Q: What does r2SCAN meta-GGA give for Ti2CN (C2/m) (+3% strain applied along the [100] axis)?
A: The near-Fermi-level density of states (DOS, window half-width ≈ 0.2 eV) is 0.321 states/eV per atom, the E(ε) − E(0) is 13.00 meV atom⁻¹ and the uniaxial stress (tension positive) is 14.30 GPa.